Calculated properties

Crystal & Case & Theory & Remark & Result \\
\hline
gaseous Mn(allyl)2 & name: bis(allyl)manganese & G0W0@ωB97X-D3(BJ)//ωB97X-D3(BJ) & not checked against measurements; a ground state's spin is unsure & binding energy of occupied level 1 (counted from the highest, with levels of like energy grouped) 6.2 eV; binding energy of occupied level 2 (counted from the highest, with levels of like energy grouped) 7.8 eV; binding energy of occupied level 3 (counted from the highest, with levels of like energy grouped) 8.1 eV; binding energy of occupied level 4 (counted from the highest, with levels of like energy grouped) 8.3 eV; binding energy of occupied level 5 (counted from the highest, with levels of like energy grouped) 8.4 eV; binding energy of occupied level 6 (counted from the highest, with levels of like energy grouped) 9.1 eV \\
hexafluorobutadiene adsorbed on fluorinated rutile TiO2(110), with 5.2 terminal F and 5.2 bridging F per nm² & non-dissociative adsorption, θ = 0.87 nm⁻² & RPBE-D3//r2SCAN+rVV10 & not checked against measurements; the gap nearly closes, so it's sensitive to the cell and method; depends on the slab's thickness; the surface is metastable, as it has a lower form & adsorption energy (negative if bound) -0.32 eV \\
adsorbate-free Rh (111) facet & I atom (bonded to Ti, and to 2 Rh of the surface) of intact adsorbed TiI4, at a coverage of 1.01/nm² & RPBE ΔSCF on r2SCAN+rVV10 geometries & its lab check passed, but had no case like this; partly dissociated, with a bond stretched by over 18%; at best metastable, as a reacted form is lower & core-level I 3d5/2 binding energy (from the Fermi level, calibrated to one measured line) 619.86 eV \\
monoclinic Ga$_2$O$_3$ & Au atom occupying a Ga lattice site (AuGa), octahedral Ga position, charge q = 0, defect density 1e20 cm⁻³ & HSE06 (partly with r2SCAN force constants) + T-matrix and Boltzmann transport & the same calculation in r2SCAN missed its lab check & mean phonon-defect scattering rate from the mass change alone (1.5 THz) 2.3 ns⁻¹; mean phonon-defect scattering rate from the mass change alone (2 THz) 14 ns⁻¹; mean phonon-defect scattering rate from the mass change alone (3 THz) 100 ns⁻¹; mean phonon-defect scattering rate from the mass change alone (4 THz) 55 ns⁻¹; mean phonon-defect scattering rate from the mass change alone (6 THz) 28 ns⁻¹ \\